When the (11-20) surface of ZrPd2O6 in P-31m (10.2 Å film) is calculated with r2SCAN+D3(BJ), the IP is 6.9 eV.

We ran GGA-PBEsol on Ag substituting for Pd in Zr2PtPdAl2 in P-6m2 (1 in 6) (remark: doubtful) and found that its energy of substitution is 1.3 eV.